Simulation summary

| Compound | Space group | Functional | Remark | Result |
|---|---|---|---|---|
| Rh3Se2 | C2/c | r2SCAN | - | occupation n_4d per Rh atom 8.2; occupied Rh 4d band center relative to the Fermi level -2.57 eV; occupation n_4p per Se atom 4.1; occupied Se 4p band center relative to the Fermi level -5.25 eV |
| barium hexafluorogermanate | No. 166 | r2SCAN | - | in-plane (ab) electron effective mass 0.59 m₀; me*[001] 0.60 m₀ |
| SrAg(HF₂)F₄ | No. 2 | r2SCAN | - | band gap Eg neglecting spin-orbit coupling (r2SCAN) 2.25 eV |
| BaCoGa | No. 129 | r2SCAN+rVV10 | - | occupation n_4p per Ga atom 2.8; mean energy of the filled gallium 4p states measured from the valence band edge -2.02 eV |
| Y2ZrO5 | Pnma | r2SCAN | - | ratio of bulk modulus to shear modulus 1.79; P-wave velocity VP 7.28 km s⁻¹; shear wave velocity 4.12 km s⁻¹; Debye-averaged speed of sound 4.58 km s⁻¹; characteristic Debye temperature Θ 599 K; glass limit of κ_lat 1.7 W/(m·K) |
| RuAuZn | No. 129 | r2SCAN | - | density of states at the Fermi level with spin-orbit coupling 0.46 per eV per atom |
| BaCuCrSe₃ | No. 11 | r2SCAN | - | first-order pressure coefficient of the electronic gap 28.1 meV/GPa; theoretical derivative of the band gap with respect to ln V -1.41 eV; theoretical direct band gap deformation potential ∂Eg,dir/∂ln V -1.41 eV; logarithmic derivative of the magnetic moment with respect to volume 0.39; incompressibility K 50.3 GPa |
| K2NaDyF6 | I4/m | HSE06 | 4f levels left out | theoretical smallest direct gap 8.85 eV |
| Mg5Au4Ge | P4/mmm | r2SCAN | - | absorption cross section per unit volume of a small sphere in water from 400 to 700 nm 9.3 μm²/μm³; absorption cross section per unit volume of a small sphere in water from 700 to 1350 nm 1.5 μm²/μm³ |
| Ce₄Pu₃O₁₂ | No. 2 | r2SCAN+U | - | net spin moment 0.00 μ_B/atom |
| Ca₂RuF₈ | No. 12 | r2SCAN | - | calcium electric field gradient (Vzz) 1.84 ×10²¹ V/m²; asymmetry parameter of the electric field gradient at Ca 0.36; magnitude of the Ca quadrupole coupling constant 1.82 MHz; highest pure quadrupole resonance frequency of calcium 0.384 MHz; ruthenium electric field gradient (Vzz) 15.6 ×10²¹ V/m²; asymmetry parameter of the electric field gradient at Ru 0.06 |
| Hf₂Mn₃Ge | No. 166 | r2SCAN | - | density of states at the Fermi level with spin-orbit coupling 0.70 per eV per atom |
| CuSnSeF | No. 129 | r2SCAN | - | selenium electric field gradient (Vzz) 1.07 ×10²¹ V/m²; asymmetry parameter of the electric field gradient at Se 0.00; fluorine electric field gradient (Vzz) 1.00 ×10²¹ V/m²; asymmetry parameter of the electric field gradient at F 0.00 |
| CaSc2Te4 | P2/m | r2SCAN+rVV10 | - | calcium electric field gradient (Vzz) -0.86 ×10²¹ V/m²; asymmetry parameter of the electric field gradient at Ca 0.36; magnitude of the Ca quadrupole coupling constant 0.850 MHz; highest pure quadrupole resonance frequency of calcium 0.180 MHz |
| Ag₄SbTe | No. 123 | r2SCAN | - | occupation n_4d per Ag atom 9.9; occupied Ag 4d band center relative to the Fermi level -4.58 eV; occupation n_5s per Sb atom 1.7; occupied Sb 5s band center relative to the Fermi level -9.68 eV; occupation n_5p per Sb atom 4.0; occupied Sb 5p band center relative to the Fermi level -3.01 eV |
| CaBiOsO₆ | No. 163 | r2SCAN | - | nearest-neighbour bond length d(Os–O) 1.90 angstrom; nearest-neighbour bond length d(Bi–O) 2.26 angstrom; nearest-neighbour bond length d(Ca–O) 2.38 angstrom |